Ti2Mo [Pnma] was studied in DFT (r2SCAN), where its interband ε2 (0.5 eV) equals 76, its interband ε2 (0.75 eV) equals 69, its interband ε2 (1 eV) equals 46, its interband ε2 (1.25 eV) equals 40, its interband ε2 (1.5 eV) equals 40 and its interband ε2 (2 eV) equals 29.
Within r2SCAN+rVV10 shifted to the HSE06 gap, Fr2TlAs [Amm2] is found to have a refractive index at long wavelengths of 3.36, an electronic permittivity of 11.3, a refractive index at 589 nm of 2.81, a birefringence at long wavelengths of 0.830, a birefringence at 589 nm of 0.515 and an onset of direct absorption at 1 per μm of 0.51 eV.
CaGeP2 [I-42d] was studied in r2SCAN shifted to the HSE06 gap, where its refractive index at long wavelengths equals 2.98, its electronic permittivity equals 8.88, its refractive index at 589 nm equals 3.38, its birefringence at long wavelengths equals 0.198, its birefringence at 589 nm equals 0.179 and its onset of direct absorption at 1 per μm equals 2.50 eV.
Within r2SCAN+rVV10, BaSrMgSbAs [Cmc21] is found to have a mean Bader charge (Ba) of 1.24 e, a mean Bader charge (Sr) of 1.43 e, a mean Bader charge (Mg) of 1.52 e, a mean Bader charge (Sb) of -2.02 e and a mean Bader charge (As) of -2.17 e.